- NdZn(111) on top of Ag2BaS2(0001): r²SCAN+rVV10 shortest nearest-neighbor distance across the interface 2.50 Å, potential step due to the interface dipole -1.24 eV
- Immm CsO(011) on I-42d CuGaSe2(110): r²SCAN+rVV10 with HSE06 band edges valence band lineup (CsO measured from CuGaSe2) 0.680 eV, conduction band lineup (CsO measured from CuGaSe2) 2.54 eV
- Pm-3m TbMg(100) on Pnma CsPbBr3(010): r²SCAN+rVV10 with HSE06 band edges (remark: this method failed a lab check: a barrier's change between two metals on one substrate; 4f levels left out) barrier height ΦBp 0.800 eV
- InOCl on PtSTe: r²SCAN+rVV10 Eb 10.6 meV/Å², vdW gap width 3.61 Å, interface dipole barrier 0.0421 eV
- titanium disilicide (010) (Fddd) on top of copper(100): r²SCAN+rVV10 work of separation per unit area 2.92 J/m2, shortest nearest-neighbor distance across the interface 2.25 Å, Φ(TiSi2) − Φ(Cu) 0.0102 eV
- tetragonal barium titanate (100) on top of PtGeSe(100): r²SCAN+rVV10 shortest nearest-neighbor distance across the interface 1.80 Å
- iron platinum (001) on top of zinc gallium selenide (100): r²SCAN+rVV10 shortest nearest-neighbor distance across the interface 2.44 Å, potential step due to the interface dipole -1.33 eV
- tungsten disulfide/zirconium diselenide heterobilayer: HSE06 with r²SCAN's spin-orbit shift theoretical Eg(ZrSe2) 1.08 eV, theoretical Eg(WS2) 2.04 eV
- monolayer GeS on Bi(0001): r²SCAN+rVV10 with HSE06 band edges (remark: this method failed a lab check: a barrier's change between two contacts, against spectra) barrier height ΦBn 1.08 eV, barrier height ΦBp 1.32 eV
- Fm-3m BaSe(100) on P3221 SiO2(01-11): r²SCAN+rVV10 work of separation per unit area 0.544 J/m2, shortest nearest-neighbor distance across the interface 2.27 Å, potential step due to the interface dipole -1.23 eV
- solid solution of tantalum in copper at a temperature of 900 K: r2SCAN GB segregation free energy -0.539 eV, minimum segregation energy -0.716 eV, solute-induced volume change ΔV per solute atom 7.86 Å³
- Cu3Al(100) on top of Co2AlSi2(0001): r²SCAN+rVV10 work of separation per unit area 2.75 J/m2, shortest nearest-neighbor distance across the interface 2.20 Å, Φ(Cu3Al) − Φ(Co2AlSi2) -0.165 eV